First-principles data

Q: What does vdW-DF-cx give for LiO₈ (F222)?
A: The formation energy from the elements is -0.65 eV atom⁻¹.

Q: What does DFT-PBEsol give for BiCePd (P6₃/mmc)?
A: The ρ is 10.40 g/cm³, the mean NN distance is 2.916 angstrom, the lattice parameter a is 4.707 angstrom, the cell length c is 7.584 angstrom and the Bi-site bond length averaged over the 3 nearest neighbours is 2.717 angstrom.

Task: estimate the N12 result for HgPbS₂ (P4̄m2) (under 1 GPa).
Answer: wavenumber of the lowest-lying optical phonon at the Brillouin zone centre (negative if imaginary) 28.50 cm^-1

Q: What does DFT-HSE06 give for Al₄ScTa (F4̄3m)?
A: The calculated energy gap is 0.00 eV.